DFT results

| Compound | Space group | Method | Computed least direct gap [eV] | Density [g/cm³] |
|---|---|---|---|---|
| Li₃Ni₂O₆Ru | C2 | PBE0 | 3.25 | 5.24 |